Computed values

[PBEsol] WMo2CrC4 (Cm): calculated energy band gap = 0.00 eV